| Crystal | Symmetry | Functional | Formation energy [eV per atom] |
|---|---|---|---|
| Sr3VO5 | P4/ncc | r2SCAN | -2.99 |
| Al2TiSe4 | P-3m1 | r2SCAN+rVV10 | -1.04 |